compound & symmetry & system & method & remark & result \\
\hline
orthorhombic Cu$_{4}$CdCaO$_{6}$ & Pmm2 & - & DFT (PBEsol) & doubtful & mean distance to the nearest neighbour 1.925 Å \\
monoclinic TiZrN$_{2}$O & C2/m & - & DFT (PBEsol) & doubtful & mean electronic relative permittivity 10.75; long-wavelength refractive index (mean over directions) 3.279 \\
Zr2VC3 & Immm & - & DFT (r2SCAN) & - & density of states within about 0.2 eV of the Fermi level 0.354 states/eV per atom; Drude plasma energy (mean over directions) 4.369 eV; resistivity times mean free path, ρλ (mean over directions) 12.90 10⁻¹⁶ Ω m² \\
Rb2Mg2PBi & P4mm & - & DFT (PBEsol) & - & mean electron effective mass 0.10 m_e \\
orthorhombic Sn$_{2}$GeSi & Pmm2 & - & PET-OMat-S (machine-learned potential) & - & formation energy 0.12 eV/atom \\
Ag4Cl3Br & Pm-3m & - & AM05 & - & static dielectric constant 15.5 \\
monoclinic Ga$_{2}$AuCu$_{3}$Ca$_{4}$ & Cm & - & DFT (PBEsol) & - & density of states within about 0.2 eV of the Fermi level 0.525 states/eV per atom \\
monoclinic LaAcK$_{2}$Se$_{4}$ & P2/m & - & hybrid DFT (HSE06) & - & calculated smallest direct gap 3.172 eV \\
tetragonal HfSb$_{2}$ (hafnium diantimonide) & I4/mcm & - & DFT (r2SCAN) & doubtful & Drude plasma energy (along c) 1.520 eV; resistivity times mean free path, ρλ (along c) 88.60 10⁻¹⁶ Ω m² \\
rhombohedral In$_{2}$Pd$_{3}$S$_{2}$ & R$\bar{3}$m & - & vdW-DF3-opt1 & doubtful: it includes the strain energy of another functional's geometry & formation energy -0.53 eV/atom \\
hexagonal CoSc$_{3}$ & P6$_{3}$/mmc & on the lattice of Sc3Sn & r2SCAN+rVV10 & - & spin polarisation near the Fermi level -28.61 %; largest spin moment on one atom 1.953 μB \\
Nb2Mo4IrAl & Pm & - & DFT (PBEsol) & - & elastic Debye temperature 405.0 K \\